Simulation summary

Compound, Space group, Theory, Result
V6FeRh, Cmmm, r²SCAN, volume 12.9 Å³ per atom
AuCsTe3Y, Cmcm, r2SCAN+rVV10, interband ε2 (3 eV) 4.6; interband ε2 (5 eV) 5.9
AlY2Zn3, Fmmm, r²SCAN, nearest neighbours (Zn–Zn) 2.53 Å; nearest neighbours (Zn–Al) 2.55 Å; nearest neighbours (Y–Zn) 3.09 Å
Rb3Bi2As, C2/c, r2SCAN+rVV10, quadrupole coupling size (As) 185 MHz; highest NQR line (As) 101 MHz